CuMg₂InTe₄ in I-42m, tetragonal / r²SCAN / volumetric mass density 4.78 g/cc / energy relative to the most stable decomposition products 22 meV per atom / atomization energy per atom 3.04 eV/atom